Computed values

crystal  symmetry  case  theory  remark  result
rhombohedral Na₄ZnAs₂  R3̄m  -2.4% (0001) biaxial strain  WC  -  lowest zone-center optical phonon frequency (negative if imaginary) 36.69 cm-1
rhombohedral Ca₂BiSbO₆  R3̄  in the unit cell of Ba₂BiSbO₆  HSE06  -  lowest zone-center optical phonon frequency (negative if imaginary) 58.67 cm-1
NaLiS  P42/mmc  -  TPSS  doubtful  orientationally averaged effective hole mass (harmonic average) 0.921 m_e
rhombohedral Sn₂Ge₃Si₃  R3m  -  PBEsol  -  lowest zone-center optical phonon frequency (negative if imaginary) 41.23 cm-1
NbWRuC3  Cm  -  optB88-vdW  -  average DOS within approximately ±0.2 eV of the Fermi level 0.308 states/eV per atom
rhombohedral Al₅NP₃As  R3m  -  MS0  -  electron effective mass 0.25 m_e
cubic ScZrRhCu  F4̄3m  under 3 GPa pressure  r2SCAN  without LO-TO splitting  maximum zone-center phonon frequency (no LO-TO splitting) 239 cm-1
triclinic PI₃ (phosphorus triiodide)  P1̄  -  HSE06+D3(BJ)  -  calculated minimum vertical band gap 2.670 eV